Simulation summary

We ran RPBE on the V(W)–Au(W) complex in W (in the lowest form on its migration path) (remark: the same calculation in PBEsol missed its lab check) and found that its P_min, lowest principal value of the elastic dipole tensor Pij (P > 0 for expansion) is -11.3 eV, its P2, elastic dipole tensor eigenvalue with P1 ≤ P2 ≤ P3 (positive for expansion) is -6.8 eV and its maximum eigenvalue of the elastic dipole tensor Pij (positive = expansive) is -6.8 eV. When SiH2Cl2* → SiH2Cl* + Cl* on I-precovered, Si-terminated TaSi2(10-12) (6.5 I/nm²) (1.53 nm² cell) is calculated with optB88-vdW//rev-vdW-DF2 (remark: the same calculation in rev-vdW-DF2 missed its lab check on clean surfaces' barriers; the surface itself rearranges; an adsorbed state may be short-lived; it may split as it lands; the layer rearranges into a higher form than its reference, and a lower one may exist; the search may have missed a lower arrangement of the layer), the reaction barrier measured from the adsorbed reactant is 2.09 eV. We ran RPBE on r2SCAN geometries on vacancy-assisted manganese migration in OsAl (Pm-3m) (on Os's site, paired with a vacancy of Os) (remark: not checked against measurements; an upper bound; activation energies built on it missed their lab check) and found that its activation energy for migration in three dimensions is 2.78 eV and its peak energy of the highest impurity–vacancy exchange step, measured from the most strongly bound impurity–vacancy pair is 2.11 eV. We ran r²SCAN on an In atom (bonded to 5 O; 3.55 Å from the defect) at an O vacancy with one H 3.9 Å away (charge -1; as H on metal; the missing O was bonded to 1 In, 2 Ga and 1 Zn; the metals nearest to the vacant site are Ga at 1.8 Å, In at 2.0 Å, In at 2.2 Å, Zn at 2.5 Å and In at 3.2 Å) in amorphous In-Ga-Zn-O (In:Ga:Zn = 1:2:1) (remark: such values missed their lab check, which had only other elements; a learned potential made the glass; the structure isn't a minimum in HSE06; metals trap two of the electrons, and in HSE06 such forms are almost never as stable as charge +1) and found that its ¹¹⁵In C_Q is 314 MHz and its asymmetry parameter η of the electric field gradient tensor is 0.43. We ran r2SCAN on HSE06 geometries on the Cu(i)–Ga(Al) complex in sapphire (Al2O3) (charge +2, spin 1/2, about C1 symmetry, nucleus: Cu with 6 O at 1.90 to 2.04 Å and 2 Al at 2.24 to 2.25 Å, part of the defect and with the most spin) and found that its spin-up minus spin-down electron count in the atom's Voronoi cell is 0.634 electrons. When the reaction Hf(N(CH3)2)Cp(NH)* → Hf(HN(CH3)2)CpN* on Hf/N-terminated HfN(100) is calculated with harmonic transition-state theory on optB88-vdW//rev-vdW-DF2 (remark: the same calculation in rev-vdW-DF2 missed its lab check on barriers), the log10 k_fwd (s⁻¹) at 200 °C is -15.4, the log10 k_fwd (s⁻¹) at 300 °C is -10.3, the log10 k_fwd (s⁻¹) at 400 °C is -6.7 and the log10(k_−1/s⁻¹), reverse step, T = 300 °C is 8.2. We ran HISS on Ir(Ga) in GaP (net spin 0 μB at charge 0 and 1 μB at charge -1, in a metastable form at charge -1) (remark: the spin is unsure) and found that its ΔQ in the one-dimensional configuration coordinate diagram (0/-1) is 1.83 amu^½ Å and its maximum atomic displacement between charge states 0 and -1 is 0.09 Å. We ran r2SCAN molecular dynamics on the recoil ejection of S from the surface of bare zinc-blende ZnS(110) (kick along the outward normal to the S atom, which has 4 S-Zn bonds to the surface and lies 2.05 Å below the highest atom, 1.22 nm² cell at 0 K, one trajectory after a recoil of 10.14 eV) and found that its spin moment inside the atomic spheres of the sulfur at 72.05 fs is 0.82 Bohr magnetons, its spin moment inside the atomic spheres of the sulfur at 85.91 fs is 0.92 Bohr magnetons, its spin moment inside the atomic spheres of the sulfur at 103.64 fs is 0.99 Bohr magnetons, its spin moment inside the atomic spheres of the sulfur at 122.66 fs is 1.02 Bohr magnetons, its spin moment inside the atomic spheres of the sulfur at 139.52 fs is 1.05 Bohr magnetons and its spin moment inside the atomic spheres of the sulfur at 160.83 fs is 1.09 Bohr magnetons. We ran HSE06 on an O vacancy with added 2 H near the interface of SiO2 on the polar faces of 4H-SiC (2.6 Å into the amorphous SiO2 from interface 1, the Si face, (0001), of 4H-SiC against SiO2) (remark: one site in one model; its rebonding leaves an atom further out short of a bond; this method missed its lab check) and found that its isotropic HFCC (29Si) of the atom with the largest spin population, charge state +1 is -586.6 MHz. We ran HSE06 on the O(i)–Hf(Si) complex in β-Si3N4 (P63/m) (charge -1, spin 1/2, about C1 symmetry, nucleus: N with 3 Si at 1.73 to 1.75 Å, 4.84 Å from the atom with the most spin) (remark: this charge is never the stable one) and found that its l = 1 component of the spin population in the atom's PAW sphere is 0.014 electrons. When a Hf atom (bonded to 5 O at 1.96 to 2.28 Å and 2 H at 2.00 to 2.33 Å; bonded to the added H; 1.5 Å into the amorphous HfO2 from the interface) at an O vacancy with added 2 H (charge 0; 0.6 Å into the amorphous HfO2 from the interface) in a stack of a-HfO2-coated a-SiO2 is calculated with HSE06 (remark: one small model of the interface; includes a wider rearrangement of the stack), the Hf IAO charge (ground state) is 1.44 e. When SiH3CH3(ads) → CH3(ads) + SiH3(ads) on the Si-terminated (111) surface of NiSi2 at a CH2CHCH2 precoverage of 5.2 nm⁻² (1.15 nm² cell) is calculated with harmonic transition-state theory on RPBE//rev-vdW-DF2 (remark: the surface itself rearranges; the layer has a lower arrangement that the search missed; the barrier may be too high, as the path starts above the reactants' lowest state; the layer rearranges into a higher form than its reference, and a lower one may exist; the search may have missed a lower arrangement of the layer; the reactant is unbound in this method, so this means little), the log10 k_fwd (s⁻¹) at 200 °C is -33.2, the log10 k_fwd (s⁻¹) at 300 °C is -25.6 and the log10 k_fwd (s⁻¹) at 400 °C is -20.2. When gas-phase NbCl4⁺ production via e⁻ + Nb(CF3)Cl4 → NbCl4⁺ + CF3 + 2e⁻ is calculated with ωB97M-V//ωB97X-D3(BJ) (remark: not checked against measurements), the thermodynamic threshold (T = 0 K) is 9.33 eV. We ran r²SCAN on orthorhombic Pmc2₁ MgZnO2 with F at 2.6×10²¹ cm⁻³ on 6.25% of O sites (ordered alloy, periodic array of neutral dopants, site beside 2 Mg and 2 Zn, at the undoped r2SCAN lattice, site symmetry m) (remark: not checked against measurements; another form is close in energy, and other methods may prefer it) and found that its spin–orbit coupling (SOC) contribution to the Fermi level position above the conduction band bottom for rigid-band filling of the pure host to the same electron density is -0.001 eV. We ran PBEsol on the [1-210]-oriented step edge, as found on vicinal surfaces inclined toward (10-10), on the (10-11) face of Co (P63/mmc) (unreconstructed, terrace ending in a close pair of planes, one layer high, from the vicinal (30-32) surface with terraces 12.5 Å wide, lowest-energy edge termination in PBEsol, whose least coordinated atom is Co with 8 neighbours, mean over the Co atoms with 9 neighbours within 2.92 Å) and found that its z − z_bulk (z along the outward normal of the vicinal surface) is -0.01 Å, its average bond length change relative to bulk is -0.4 %, its occupied d-band center relative to the Fermi level is -2.04 eV and its on-site magnetic moment m is 1.71 Bohr magnetons. When the band of the bend of OH bonded to Si (mixed with the Si-O stretch of OH bonded to Si; motion of the slab's own bonds; the higher in wavenumber of 2 such; one mode per cell) at the reacting site before the step O-MoOCl3* + H2O → O-MoOCl2(OH)* + HCl (earlier: MoOCl4 binds at O-H and loses Cl as HCl) on α-cristobalite SiO2(101) with 4.9 single silanols per nm² (1.6 nm² cell) is calculated with r2SCAN+rVV10 (remark: such values missed their lab check in r2SCAN+rVV10), the ω_harm is 949 cm^-1.